First-principles data

Crystal	Space group	Case	Method	Remark	Result
cubic quadruple perovskite LaMn7O12	-	-	PBEsol+DMFT	-	maximum PM-phase persistent d-shell moment 3.955 Bohr magnetons; largest instantaneous d-shell magnetic moment 4.033 Bohr magnetons
Ge3SnSe2Te2	P4/mmm	-	mBEEF	doubtful: it includes the strain energy of another functional's geometry	ΔEf -0.02 eV atom⁻¹
hexagonal MoAu7	P-6m2	-	PET-OMat-S (machine-learned potential)	-	V/N 17.8 Å³ per atom
trigonal B2PAs	P3m1	-2.4% biaxial strain in the (0001) plane	HSE06@PBE	-	calculated band-gap energy 1.29 eV
triclinic Al4Se4BrClI2	P1	-	HSE06+D3	doubtful	electron effective mass m* 0.42 mₑ
orthorhombic Mg2PN3	Cmc21	-1.2% biaxial strain in the (100) plane	r2SCAN	-	reciprocal of the direction-averaged inverse hole effective mass 1.140 mₑ; strain energy 3.137 meV/atom; ⟨σ∥⟩ (tension positive) -3.644 GPa
tetragonal Pt6GaGe	I-42m	-0.8% biaxial strain in the (001) plane	r2SCAN+SOC	-	average DOS within approximately ±0.2 eV of the Fermi level 0.559 states/eV per atom
hexagonal Hf6NiBi2	P-62m	-	HSEsol	-	V/N 20.8 Å³ per atom
MnFe2PtNi2	P2/m	-	PET-OMat-S (machine-learned potential)	without LO-TO splitting	maximum zone-center phonon frequency (no LO-TO splitting) 276 cm^-1
rhombohedral HfSn3S7Se	R3m	-1.6% biaxial strain in the (0001) plane	HSE06	-	electron effective mass m* 0.39 mₑ
CoPt2	I4/mmm	-	PBEsol	-	net spin moment 0.87 μ_B/atom
monoclinic Ru3OsTe4Se4	C2/m	+1.5% uniaxial strain along [100]	PBEsol	-	V/N 20.7 Å³ per atom
tetragonal GdCoGe3	I4mm	-	PET-OMat-S (machine-learned potential)	-	polycrystalline shear modulus in the Voigt-Reuss-Hill approximation 39.85 GPa; polycrystalline Young's modulus (Hill) 105.0 GPa; C11 149.6 GPa; C12 74.91 GPa; C13 64.35 GPa; C33 158.1 GPa
orthorhombic Fe2Pd7	Fmmm	no spin	BEEF-vdW	doubtful: it includes the strain energy of another functional's geometry	energy relative to the ferromagnetically initialized state 1371 meV per Fe atom
monoclinic Ag3Cd2AsO6	C2/m	-	HSE06	-	shortest Cd–neighbor distance in the first coordination shell 2.297 Å; first-shell Cd bond distance (max.) 2.303 Å
tetragonal YFeCd5	P4/mmm	-0.8% biaxial strain in the (110) plane	MACE-MPA-0 (machine-learned potential)	not the ground state	V/N 22.7 Å³ per atom